According to HISS, an intact Al–O bond close to the Al2O3/In0.5Ga0.5As(001) interface with As termination (1.0 Å into the amorphous Al2O3 from interface 1, the upper As-terminated (001) face of In0.5Ga0.5As against Al2O3, total charge 0, reaction: Al-O + HCl → Al-Cl + H-O) (remark: one path at one site in one model; the bonds that change differ from those named; an end point may not be fully relaxed; the path dips below its start; not checked against measurements) has an energy change from the isolated neutral site and gaseous HCl to the initial state of 0.69 eV.